* orthorhombic TiAuZnGa [Pmmm, No. 47]: DFT-PBEsol bulk modulus B 135 GPa
* wurtzite MgSe [P63mc], +2% biaxial strain in the (0001) plane: DFT-PBEsol (remark: without LO-TO splitting) maximum zone-center phonon frequency (no LO-TO splitting) 274 cm⁻¹
* wolframite-type ScTaO$_{4}$ [P2/c, No. 13], (010) plane strained biaxially by +1.5%: SevenNet-0 (machine-learned potential) volume per atom 12.2 Å^3/atom
* BaAu2GeSe4 [I222]: DFT-r2SCAN lowest zone-center optical phonon frequency (negative if imaginary) 28.81 cm⁻¹, average lattice thermal conductivity at room temperature 0.809 W/m·K, directionally averaged lattice thermal conductivity at room temperature without isotope scattering 0.815 W/m·K
* cubic ZrRuZnIn [F-43m, No. 216]: MS2 (remark: doubtful: it includes the strain energy of another functional's geometry) formation energy per atom -0.27 eV/atom
* orthorhombic Au$_{3}$In [Pmm2, No. 25]: DFT-r2SCAN bulk resistivity at room temperature 12.8 uOhm cm
* tetragonal CdAu$_{2}$Al [P4/mmm, No. 123]: MACE-MPA-0 (machine-learned potential) (remark: doubtful: it relaxed to a cell whose proportions differ from the given one's by over 8%) volume per atom 18.1 Å^3/atom
* trigonal Ta$_{2}$WSiC$_{4}$ [P3m1, No. 156]: r2SCAN+SOC volume per atom 12.8 Å^3/atom
* Sn2HfSiO6 [R3], -3% biaxial strain in the (0001) plane: r2SCAN+rVV10 volume per atom 14.6 Å^3/atom
* monoclinic Sr$_{2}$ZrTiO$_{6}$ [C2/m, No. 12]: rigid-ion Morse (force field) volume per atom 13.1 Å^3/atom
* orthorhombic CdV$_{2}$O$_{6}$ [Amm2, No. 38]: SOGGA (remark: doubtful) hole effective mass (harmonic mean over directions) 1.914 mₑ
* rhombohedral Pt$_{3}$Se$_{2}$ [R32, No. 155]: WC average DOS within approximately ±0.2 eV of the Fermi level 0.401 states/eV per atom
* LaTa2Ir2 [I4/mmm]: PET-MAD-S 1.6 (machine-learned potential) bulk modulus B 98 GPa
* MoSi2-type Ti2Pd [I4/mmm]: DFT-r2SCAN lowest zone-center optical phonon frequency (negative if imaginary) 153.6 cm⁻¹
* HfNiCuAl [Imm2]: MACE-MPA-0 (machine-learned potential) volume per atom 14.5 Å^3/atom
* rhombohedral Sb$_{4}$S$_{3}$SeTe$_{2}$ [R3m, No. 160], shear strain of +5.4% between the [11-20] and [1-100] directions: r2SCAN+D3(BJ) lowest zone-center optical phonon frequency (negative if imaginary) 15.12 cm⁻¹
* cubic TiAuGa [F-43m, No. 216], (001) plane strained biaxially by -1.2%: DFT-HSE06 calculated bandgap energy 0.94 eV
* HfZrLiAg [P4mm]: DFT-PBEsol formation energy per atom -0.03 eV/atom
* MgZr3Ti2 [P4/mmm]: DFT-HSE06 (remark: without LO-TO splitting) maximum zone-center phonon frequency (no LO-TO splitting) 241 cm⁻¹
* Ta3NbW2Mo2 [Pmm2]: DFT-HSE06 average DOS within approximately ±0.2 eV of the Fermi level 0.614 states/eV per atom
* CuAlSnTe4 [I-4]: DFT-r2SCAN (remark: without LO-TO splitting) maximum zone-center phonon frequency (no LO-TO splitting) 300 cm⁻¹
* hexagonal Ti$_{6}$SeO$_{5}$ [P-62m, No. 189], (10-10) plane strained biaxially by -2%: DFT-PBEsol (remark: without LO-TO splitting) maximum zone-center phonon frequency (no LO-TO splitting) 525 cm⁻¹
* tetragonal AlP [I4mm, No. 107]: DFT-PBEsol bulk modulus B 87 GPa; vs observed: AlP (F-43m): bulk modulus 95 GPa
* tetragonal Nb$_{3}$Au$_{2}$ [I4/mmm, No. 139], (001) plane strained biaxially by +2.4%: MACE-MPA-0 (machine-learned potential) lowest zone-center optical phonon frequency (negative if imaginary) 81.23 cm⁻¹